DFT results

alpha-PbO2-type GeO$_2$, under biaxial strain of -3% in the (010) plane, other dimensions fixed by rigid-ion Morse (force field) => E(ε) − E(0) 39.29 meV/atom, half-trace of the in-plane stress tensor (compression negative) -24.02 GPa
Zr$_2$ScFe$_2$Cu intermetallic (I4mm), under biaxial strain of +3.6% in the (110) plane, other dimensions fixed by PET-OMAD-S (machine-learned potential) => E(ε) − E(0) 34.00 meV/atom, half-trace of the in-plane stress tensor (compression negative) 9.017 GPa
CeFN (R$\bar{3}$m), under +3.6% shear between [1$\bar{1}$00] and [0001] by MACE-MPA-0 (machine-learned potential) => E(ε) − E(0) 3.978 meV/atom, tangential stress 2.442 GPa
C$_{16}$H$_{24}$Cl$_2$N$_2$O$_4$ (P$\bar{1}$), -2% isotropic strain within the (001) plane by r2SCAN+D3(BJ)-ATM => E(ε) − E(0) 0.582 meV/atom, half-trace of the in-plane stress tensor (compression negative) -0.585 GPa
Cr$_3$Ni intermetallic (Pm$\bar{3}$n), under biaxial strain of +1% in the (001) plane, other dimensions fixed by PET-OMat-S (machine-learned potential) => E(ε) − E(0) 3.397 meV/atom, half-trace of the in-plane stress tensor (compression negative) 4.705 GPa
AlB5N6 (P3m1), -3.6% biaxial strain in the (10-10) plane by GFN1-xTB (tight binding) => E(ε) − E(0) 45.30 meV/atom, half-trace of the in-plane stress tensor (compression negative) -31.88 GPa
FeAl intermetallic (Pm$\bar{3}$m), -1% uniaxial deformation along [110] by MEAM (force field) => E(ε) − E(0) 0.471 meV/atom, uniaxial stress (tension positive) -1.183 GPa
Hf2ZrTiN4 (C2/m), -1% uniaxial strain along [100] by MACE-MPA-0 (machine-learned potential) => E(ε) − E(0) 1.095 meV/atom, uniaxial stress (tension positive) -3.084 GPa
beta-N$_4$Si$_3$ (P6$_3$/m), -1.6% uniaxial deformation along [0001] by PET-OMat-S (machine-learned potential) => E(ε) − E(0) 4.064 meV/atom, uniaxial stress (tension positive) -7.798 GPa
As$_3$Ga$_4$N (Cm), under +1.5% shear between [010] and [100] by MACE-MPA-0 (machine-learned potential) => E(ε) − E(0) 0.352 meV/atom, tangential stress 0.370 GPa
SrSn3Ti4O12 (Amm2), -0.5% uniaxial strain along [010] by PET-OMat-S (machine-learned potential) => E(ε) − E(0) 0.140 meV/atom, uniaxial stress (tension positive) -0.607 GPa
zinc selenide (ZnSe) (P6$_3$mc), -2.4% uniaxial deformation along [11$\bar{2}$0] by PBEsol => E(ε) − E(0) 3.321 meV/atom, uniaxial stress (tension positive) -1.980 GPa